Computed values

monoclinic NaAl₂S₃I (space group Cm, monoclinic) by DFT (PBEsol) → static dielectric constant κ 7